We ran HSE06 on Si substituting for Hf in monoclinic HfO2 (net magnetization 0 μB (q = 0), 1 μB (q = -1), metastable geometry for q = 0) (remark: the host also self-traps holes; such energies were too low in their lab check) and found that its vertical emission energy for radiative hole capture at charge state -1 is 2.59 eV.